Simulation summary

tetragonal BiSc2O2 in I4/mmm, #139
functional: DFT-r2SCAN
real permittivity ε′ at 633 nm: 5.6
imaginary part of the dielectric constant at a wavelength of 633 nm: 3.5

monoclinic Zr2RuIn in P2/m, #10
functional: DFT-r2SCAN
σ_abs/V for a small spherical nanoparticle in water at λ = 400–700 nm: 11 μm²/μm³
σ_abs/V for a small spherical nanoparticle in water at λ = 700–1350 nm: 3.5 μm²/μm³